| Compound | Space group | Case | Method | Remark | Result |
|---|---|---|---|---|---|
| ZrCo4Pd | F-43m, no. 216 | point defect Pt_Co, 1 in 16 | DFT (r2SCAN) | - | lattice constant a 6.851 Å; mean distance from the doped site to its 6 nearest neighbours 2.529 Å; change in volume per atom 2.166 % |
| YGaN2(11-20) surface | P3m1, no. 156 | 5.3 Å film | hybrid DFT (HSE06) | - | computed smallest direct gap 2.143 eV |
| ordered ZrIn0.5Al0.5 | P4/mmm, no. 123 | neutral point defect Al_In, 32-atom cell, from the pure elements | DFT-PBEsol | - | formation energy 0.02 eV |
| ZrSeTe | - | 2D sheet | DFT (r2SCAN) | - | lattice constant a 3.923 Å; height between the outermost atoms 3.299 Å |
| ThSe2Cl2 | C2/m, no. 12 | point defect S_Cl, 1 in 12 | HSE06+D3(BJ) | - | computed widest gap near the Fermi level 1.098 eV; computed gap between filled and empty levels 0.479 eV; net spin moment of the cell 1 μB; largest spin moment on one atom 0.129 μB |
| Ru3Pt2Ni(11-20) surface | P3m1, no. 156 | 8.1 Å film | HISS | doubtful: it includes the strain energy of another functional's geometry | surface energy 2.74 J/m² |
| zinc telluride (ZnTe) | P6_422, no. 181 | point defect Pt_Zn, 1 in 12 | r2SCAN+rVV10 | - | computed gap between filled and empty levels 0.000 eV |
| Zr2TiS6 | P-3m1, no. 164 | neutral point defect Zr_Ti, 36-atom cell, from the pure elements | BEEF-vdW | doubtful: it includes the strain energy of another functional's geometry | formation energy -0.90 eV |